Computed values

PBE0-D3(BJ)//ωB97X-D3(BJ) run on gas-phase dissociation BMe2(StBu) → BMe2 + StBu (remark: not checked against measurements) finished: ΔE_diss(0 K) = 4.41 eV
r2SCAN+rVV10//rev-vdW-DF2 run on reaction RhCp(CO)2* + O* → Rh(CO)2* + cyclo[CH(O)CHCHCHCH]* on Rh(111) precovered with 5.1 O per nm², slab cell with a surface area of 1.57 nm² (remark: the same calculation in rev-vdW-DF2 missed its lab check on clean surfaces' barriers; the barrier may be too low, as DFT didn't follow the whole path; DFT didn't follow the whole path; the slab's lower magnetic state isn't used) finished: activation energy relative to the separately adsorbed reactants = 2.45 eV
DFT-r2SCAN run on Al7BN8 (Cm, No. 8), Zn_i, ordered alloy (remark: the spin is unsure; a lower state may be missing; the guest may have taken a host atom's site) finished: number of unpaired electrons (q = +1) = 1, local magnetic moment on the Zn atom in charge state +1, within its PAW sphere = 0.00 Bohr magnetons
transition-state theory on ωB97M-V//r2SCAN+rVV10 run on α-cristobalite SiO2(101) with single silanols (one OH per surface Si) at 4.9 per nm², reaction O-Hf(C5H5)(NMe2)2* + HCOOH → O-Hf(C5H5)(NMe2)(O2CH)* + HNMe2 (co-reactant's ligand exchange; following O-H* + HfCp(NMe2)3 → O-Hf(C5H5)(NMe2)2* + HNMe2; the grafted Hf is bonded to one O of the surface), in-plane supercell area 1.63 nm² (remark: r2SCAN+rVV10 missed its lab check on barriers) finished: common logarithm of the rate constant in s⁻¹ for the adsorbed reactant to cross the barrier at 400 °C = 11.6
ωB97M-V//ωB97X-D3(BJ) run on gaseous PbCl3, name: lead trichloride finished: Cl 3p contribution to the orbital from which the electron is removed in vertical ionisation = 58 %, Pb 6s contribution to the orbital from which the electron is removed in vertical ionisation = 25 %, Pb 6p contribution to the orbital from which the electron is removed in vertical ionisation = 14 %, rms radius of the orbital vacated by ionization without geometry relaxation = 2.3 Å
transition-state theory on r2SCAN+rVV10 run on amorphous Ta2O5 with 4.7 OH/nm², reaction O-H* + MoCl5 → O-MoCl4* + HCl at a full inhibitor layer of bis(dimethylamino)dimethylsilane (bound by SiMe2(NMe2)2 + H* → SiC4H12N* + C2H7N; 3.1 per nm²), less one molecule per cell,, surface cell area 1.27 nm², p = 10 Pa (remark: not checked against measurements; an unconfirmed saddle; one patch of a glass that a learned potential made; other bonds change too; the adsorbed precursor is ionized, so this holds only at about one per cell; the slab has a lower form; with estimated vibrations) finished: Arrhenius activation energy for reaction from the adsorbed state (400 °C) = 0.20 eV, log10 A (s⁻¹), reaction from the adsorbed state, 400 °C = 11.4, lg(k/s⁻¹) for the reaction starting from the adsorbed state, 400 °C = 9.9
r2SCAN on r2SCAN+rVV10 geometries run on Al2O3 (amorphous), one Kr atom (remark: not checked against measurements; a learned potential made the glass) finished: solution energy at the most stable site (relative to the free gas, negative if bound, median of 5 cells) = 2.05 eV
r2SCAN+rVV10 run on SiH4/Cl-covered GaN(0001), 3 Cl per 4 top Ga, molecularly adsorbed at 0.95 per nm² (remark: the slab has an unscreened polarization field) finished: distortion energy of the surface on adsorption = 0.00 eV, E(adsorbate in adsorbed geometry) − E(relaxed free adsorbate) = 0.00 eV, interaction energy of adsorbate and substrate frozen in their adsorbed geometries = -0.15 eV, E_ads,nl (nonlocal dispersion part of the adsorption energy) = -0.12 eV, ΔZPE_ads = 0.03 eV, ω_max of the adsorbate (harmonic) = 2240 cm⁻¹
ωB97M-V//r2SCAN+rVV10 run on SF6 on an unpassivated Si(100) wafer surface, p(2×2) with buckled dimers, molecularly adsorbed at 0.85 per nm² (remark: the same calculation in r2SCAN+rVV10 missed its lab check; at best metastable, as a reacted form is lower in r2SCAN+rVV10) finished: ΔE_ads (negative means binding) = -0.29 eV
r2SCAN on r2SCAN+rVV10 geometries run on OSG network (SiCOH) of composition Si27C18O45H54 with 1.5 silicon atoms per CH3 group, reaction Si-O + HBr → Si-Br + H-O of one molecule with one Si-O bond, representative scissile bond of 1.62 Å, attacked Si center bearing 3 O and 1 C, departing O 2-fold coordinated by Si with a bond angle of 150° (remark: the same calculation in r2SCAN+rVV10 missed its lab check on reaction energies; the glass is a bond-switching model) finished: E(product) − E(empty glass) − E(free molecule) = 0.90 eV
ωB97M-V//ωB97X-D3(BJ) run on gas-phase dissociative electron attachment e⁻ + SnMe3(CH2Ph) → SnMe2(CH2Ph) + CH3⁻ (remark: not checked against measurements) finished: minimum energy thermochemically required for the reaction at 0 K = 2.90 eV
DFT-r2SCAN run on interstitial H in amorphous In-Zn oxide (In:Zn = 5:1), 28 sampled sites that can trap electrons, Fermi level at the conduction band minimum (remark: a learned potential made the glass) finished: share of sites most stable in charge state +1 = 100 %
DFT-r2SCAN run on monoclinic HfO2, N_i, N↑ − N↓ equivalent to 1 μB at q = -2 and 0 μB at q = -3 (remark: one charge is never the lowest (negative U); the same atoms are lower as another defect; this method missed its lab check) finished: (2-/3-) charge transition level above the VBM = 2.35 eV, (2-/3-) charge transition level below the CBM = 2.24 eV
DFT-r2SCAN run on interstitial Ir solute atom in hydrogen-containing amorphous silicon nitride (SiN:H, 20% H), +3 charge state, Fermi level at the middle of the gap, averaged over supercells using the most stable site in each (remark: not checked against measurements; the glass is a bond-switching model; the glass settled further in some cells) finished: dissolution energy relative to bulk Ir = 6.51 eV, solution energy relative to a free Ir atom = -0.60 eV
r2SCAN+rVV10 run on Dy-doped polar orthorhombic HfO2 (Pca2₁) with Dy on 6.25% of cation sites and charge-compensating vacancies on 1.56% of O sites, stress-free, one Hf30Dy2O63 SQS, monodomain, 1 = long axis, 3 = polarization direction with fluorite as the nonpolar reference (remark: not checked against measurements) finished: e33 piezoelectric coefficient = -1.37 C m⁻², e31 piezoelectric coefficient = -1.37 C m⁻², e32 piezoelectric coefficient = -1.42 C m⁻², e15 piezoelectric coefficient = -0.19 C m⁻², e24 piezoelectric coefficient = 0.61 C m⁻²
HSE06 (partly with r2SCAN force constants) + T-matrix and Boltzmann transport run on cubic BAs (F-43m, No. 216), Ru_B, charge +1, defect conc. 1E20 cm-3, w/o free-carrier scattering (remark: the same calculation in r2SCAN missed its lab check on dopants that give free carriers; from a small supercell, whose images affect the defect strongly) finished: lattice thermal conductivity κL at room temperature in the mass-only approximation for defect scattering = 176 W/mK, κ_lat at room temperature with the defect modeled as a pure force-constant perturbation = 210 W/mK
PBEsol ΔSCF on r2SCAN+rVV10 geometries run on clean Ir(111) surface, surface Ir atom (bonded to 9 Ir, and to Hf of the adsorbate; level with the adsorbate-free surface's top heavy atom) beside intact adsorbed HfI4, adsorbed at a surface density of 0.98 × 10¹⁴ per cm² (remark: its lab check passed, but had no case like this; partly dissociated, with a bond stretched by over 18%; at best metastable, as a reacted form is lower) finished: Ir 4f7/2 XPS peak position on a Fermi-referenced binding-energy scale calibrated with one measured line = 60.51 eV, ΔEB(Ir 4f7/2) relative to the substrate line = -0.30 eV
ωB97X-D3(BJ) run on gaseous BH3(py)⁻, doublet, anion of: trihydrido(pyridine)boron finished: ZPVE = 3.180 eV
optB88-vdW//rev-vdW-DF2 run on Br adlayer on the Mo(111) surface, slab cell with a surface area of 1.2 nm² (remark: lies above a mixture of thinner and denser layers in rev-vdW-DF2) finished: average formation energy per adsorbate at a coverage of 2.5 nm⁻², relative to gas-phase Br2 = -2.91 eV
HSE06 on r2SCAN geometries run on InGaZnO4 (R3m) with Tl on 11.1% of the Ga sites (1.4×10²¹ cm⁻³), crystal with Ga and Zn in separate layers, periodic array of neutral dopants, at the undoped r2SCAN lattice, no spin-orbit coupling (remark: this method missed its lab check) finished: theoretical dopant-induced band-gap change ΔEg between host-derived band edges = -0.199 eV
DFT-HSE06 run on wurtzite AlN (P63mc, No. 186), Ge_Al-V_Al associate, lowest formation energy configuration for each q (remark: not checked against measurements) finished: (0/1-) charge transition level above the VBM = 1.99 eV, pressure coefficient of the (0/-1) transition level relative to the valence band maximum = 1 meV/GPa, pressure derivative of the (0/-1) level depth below the conduction-band minimum = 43 meV/GPa
PBEsol on r2SCAN+rVV10 geometries run on β-Ga2O3(-201) slab in vacuum (6 cation layers, bulk space group C2/m), 2×1 slab with NH3 adsorbed on both sides, 1 per 45 Å² on each, indexed to a 12.2 × 3.0 × 5.8 Å cell (remark: not checked against measurements; sensitive to the arrangement of H) finished: absolute vacuum-level difference between the two surfaces = 0.04 eV
harmonic transition-state theory on RPBE//rev-vdW-DF2 run on dissociation of adsorbed MoO(OH) into MoO2* and H* on Si-terminated t-MoSi2(112) (tetragonal) finished: log10(kf/s⁻¹) at 200 °C = 3.7, log10(kf/s⁻¹) at 300 °C = 5.2, log10(kf/s⁻¹) at 400 °C = 6.3, log10 of the reverse reaction rate per site in s⁻¹ at unit coverages and 300 °C = -0.3
PBEsol ΔSCF on r2SCAN+rVV10 geometries run on adsorbate-free CoSi2(111) cut to expose an intact Si-Co-Si sandwich layer, surface Si atom (bonded to 4 Co and 2 Si, and to Ta of the adsorbate; 1.5 Å below the adsorbate-free surface's top heavy atom) beside reacted TaCl5 (split into Cl3Ta (on Co and Si), Cl (on Si) and Cl (on Co and Si)), adsorbed at a surface density of 0.91 × 10¹⁴ per cm² (remark: its lab check passed, but had no case like this; other products may be lower) finished: Si 2p3/2 XPS peak position on a Fermi-referenced binding-energy scale calibrated with one measured line = 99.47 eV, ΔEB(Si 2p3/2) relative to the substrate line = -0.11 eV
CCSD(T)//ωB97X-D3(BJ) run on the gas-phase dissociative electron attachment e⁻ + BMe3(NH3) → BMe2(NH3) + CH3⁻ (remark: not checked against measurements) finished: minimum energy thermochemically required for the reaction at 0 K = 4.09 eV
DFT-r2SCAN run on tetragonal (P42/nmc) ZrO2 with In on 6.25% of the cation sites and compensating vacancies on 1.56% of the O sites, clamped to the polar phase's (001) plane at 0% biaxial strain, in its own lowest orientation, one quasi-random Zr30In2O63 cell (remark: the same calculation in r2SCAN+rVV10 missed its lab check) finished: one third of the trace of the static dielectric tensor at fixed strain = 56.2, clamped out-of-plane static dielectric constant with the c axis lying in the film plane = 78.7, minimum principal value of the static relative permittivity tensor at fixed strain = 18.7, second-largest principal static permittivity at constant strain = 68.4, largest principal static relative permittivity ε^S = 81.5
HSE06 on r2SCAN geometries run on a-InGaZnO4 at a low density of 5.24 g/cm³, Zn atom (bonded to 4 O at 1.89 to 2.05 Å) (the higher in coupling of 2 such), quenched, defect-free, sample ID 1 (remark: such values missed their lab check; a learned potential made the glass) finished: ⁶⁷Zn quadrupolar coupling constant C_Q = 23.4 MHz
transition-state theory on r2SCAN+rVV10 run on clean Pt(111) surface, reaction hexyne → C6H9* + H* (by C-H scission; hexyne = 3-hexyne), surface cell area 1.07 nm², p = 10 Pa (remark: this method missed its lab check on sticking probabilities; its electronic state is in doubt) finished: Arrhenius activation energy for reaction from the adsorbed state (250 °C) = 0.71 eV, log10 A (s⁻¹), reaction from the adsorbed state, 250 °C = 12.7, lg(k/s⁻¹) for the reaction starting from the adsorbed state, 250 °C = 5.9, log10 of the rate constant of the reverse reaction in s⁻¹ at 250 °C = 4.8, log10 of the reactive sticking coefficient at 250 °C = 0.0
ωB97M-V//ωB97X-D3(BJ) run on gaseous Sb(SiMe3), name: (trimethylsilyl)antimony finished: energy change on relaxation and rearrangement of the cation after vertical ionization = -0.44 eV, E(anion, optimized) − E(anion, neutral geometry) = -0.11 eV
PBE0-D3(BJ) on r2SCAN+rVV10 geometries run on amorphous sp²-bonded BN, one H2 molecule (remark: not checked against measurements; the glass is a bond-switching model; for the intact gas, which may also react with the glass) finished: solution energy at the most stable site (relative to the free gas, negative if bound, median of 5 cells) = -0.16 eV
one-shot HSE06 on r2SCAN+rVV10 orbitals and geometries run on free-standing Hf0.5Zr0.5O2 slab (parent phase: non-polar orthorhombic Pbcn, orientation: (010), cation layers: 6), Miller indices referred to a 4.9 × 5.7 × 5.2 Å cell, alternating Hf and Zr planes, 1 H2O adsorbed per 26 Å² cell on each surface (remark: not checked against measurements; it may have no barrier to the lower form; only metastable) finished: formation energy relative to monoclinic P21/c bulk and gas-phase H2O at 0 K = 236.3 meV per cation
transition-state theory on r2SCAN+rVV10 run on pristine (100) surface of TiN, reaction RuCp2 → C10H9Ru* + H* (by C-H scission, with the H going to the surface's N; RuCp2 = bis(cyclopentadienyl)ruthenium) at a full inhibitor layer of butanethiol (bound by BuSH → C4H9S* + ½ H2; 5.6 per nm²), less one molecule per cell,, surface cell area 1.78 nm², p = 10 Pa (remark: not checked against measurements; a higher saddle may lie on the way; an unconfirmed saddle; other bonds change too; the product can fall back, so it assumes a further step that takes 1 s; the reference layer relaxed to a lower form; with estimated vibrations) finished: log10 of the net turnover frequency in s⁻¹ at 150 °C, neglecting competing reactions = -39.9, log10 of the net turnover frequency in s⁻¹ at 250 °C, neglecting competing reactions = -34.6, log10 of the net turnover frequency in s⁻¹ at 350 °C, neglecting competing reactions = -31.0